Calculated properties

With r2SCAN with HSE06 band edges, we obtain for the crystalline Ti3Nb/amorphous HfO2 interface, interfacial oxygen 4.5 nm⁻² (remark: a learned potential made the glass; doubtful) a hole barrier of 4.203 eV.
With r2SCAN with HSE06 band edges, we obtain for the TiPt8/Ge (001) interface (remark: this method failed its lab check) an electron barrier of 0.55 eV and a hole barrier of 0.10 eV.
Calculations on CuPd (110) on a HfO2 (100) (polar orthorhombic hafnia structure) substrate with r2SCAN+rVV10 yield a spacing of 1.81 Å.
Calculations on the amorphous B2O3–InAlAs2 interface with DFT (r2SCAN) (remark: a learned potential made the glass; this method failed its lab check) yield an insulator density of 1.553 g/cm³ and an insulator's optical permittivity of 1.930.
With r2SCAN+rVV10 with HSE06 band edges, we obtain for tetragonal CdZnTe2 (001) [zincblende (100)] with a cubic Ir (100) overlayer (remark: this method failed a lab check: a barrier's change between two metals on one substrate) an electron barrier of 0.93 eV and a hole barrier of 0.60 eV.
With r2SCAN with HSE06 band edges, we obtain for the Pt2Ga3/ZnO (000-1) interface (remark: this method failed its lab check) an electron barrier of 0.15 eV and a hole barrier of 2.35 eV.
With r2SCAN with HSE06 band edges, we obtain for NbAu2 on BAs(110) (remark: this method failed its lab check) an electron barrier of 1.25 eV and a hole barrier of 0.51 eV.
With r2SCAN+rVV10 with HSE06 band edges, we obtain for a cubic CuBr (100)/zinc-blende BeTe (100) heterostructure, coincidence cell 2 (remark: not checked against measurements) a valence offset (film less substrate) of -0.14 eV and a conduction offset (film less substrate) of -0.34 eV.
With r2SCAN+rVV10, we obtain for R-3m PdCoO2(01-12) on Cmcm Sr2Ta2O7(010) (remark: this method failed a lab check: work of separation) a work of separation of 0.79 J/m².
With r2SCAN+rVV10 with HSE06 band edges, we obtain for R-3c RhF3(10-14) on I4/mmm Ba2HfS4(001) a valence offset (film less substrate) of -0.48 eV and a conduction offset (film less substrate) of 1.10 eV.
With r2SCAN+rVV10, we obtain for the rhombohedral AlF3 (10-14)/tetragonal ZnSnAs2 (110) interface a work of separation of 0.64 J/m², a shortest distance across of 2.08 Å and an interface dipole of 1.64 eV.
With hybrid DFT (HSE06), we obtain for substitutional Pt on the Au site at the Au(001)/InP(001) interface (areal density 1.43 × 10¹⁴ cm⁻²) (remark: an idealized interface; the same calculation in r2SCAN failed its lab check on Si and Ge) an electron barrier of 0.50 eV and a hole barrier of 0.85 eV.
Calculations on Al3Sc (111) on a CaF2 (110) (fluorite structure) substrate with r2SCAN+rVV10 (remark: this method failed a lab check: a work of adhesion's change between two substrates) yield a work of separation of 0.57 J/m², a work of adhesion (at most twice the metal's surface energy) of 0.57 J/m² and a contact angle of 128 degrees.
With r2SCAN+rVV10 with HSE06 band edges, we obtain for TiO2 (101) [I41/amd] with a tetragonal Ti4O5 (101) overlayer (remark: this method failed a lab check: a barrier's change between two metals on one substrate) an electron barrier of 0.07 eV and a hole barrier of 3.52 eV.
Calculations on the CuS/Si (110) interface with DFT (r2SCAN) yield an interface energy of 1.11 J/m².
With HSE06 with spin–orbit coupling, we obtain for the AlAs/AlP0.125As0.875 heterojunction grown on AlP0.125As0.875(110) an electron barrier from the first layer into the second of -0.029 eV, a hole barrier from the first layer into the second of 0.074 eV, a calculated first layer's gap of 1.947 eV and a calculated second layer's gap of 1.991 eV.
With r2SCAN+rVV10 with HSE06 band edges, we obtain for tetragonal PdS (001) with an orthorhombic AuSn4 (010) overlayer (remark: this method failed a lab check: a barrier's change between two metals on one substrate) an electron barrier of -0.12 eV and a hole barrier of 1.00 eV.
With r2SCAN+rVV10, we obtain for P6/mmm TaB2(10-12) on P-62m Pt2Ge(10-11) a work of separation of 4.17 J/m², a shortest distance across of 2.05 Å and a contact potential of -1.07 eV.
Calculations on Pt (111) on a WO3 (001) (monoclinic tungsten trioxide structure) substrate with r2SCAN+rVV10 with HSE06 band edges yield an electron barrier of 0.36 eV.
Calculations on α-SrTa2O6 (101) with a trigonal PtSe2 (0001) overlayer with r2SCAN+rVV10 with HSE06 band edges (remark: this method failed a lab check: a barrier's change between two metals on one substrate) yield an electron barrier of 2.86 eV and a hole barrier of 1.94 eV.
Calculations on the crystalline MgW/amorphous ZrO2 interface with DFT (r2SCAN) (remark: a learned potential made the glass; this method failed its lab check) yield an effective work function of 3.452 eV.
With r2SCAN+rVV10, we obtain for the cubic SrMg (100)/cubic NbN (100) interface a work of separation of 1.62 J/m², a shortest distance across of 2.08 Å and a contact potential of -0.21 eV.
With r2SCAN with HSE06 band edges, we obtain for the Y3Si5/GaSb (001) interface (remark: this method failed a lab check: a barrier's change between two contacts on one III–V crystal; this method failed a lab check: a barrier's change between two nitrides or other such compounds on Si or Ge) an electron barrier of 0.28 eV and a hole barrier of 0.26 eV.
With r2SCAN+rVV10, we obtain for the hexagonal Pd2Si (10-10)/monoclinic LuNbO4 (110) interface a shortest distance across of 1.71 Å and an interface dipole of 1.57 eV.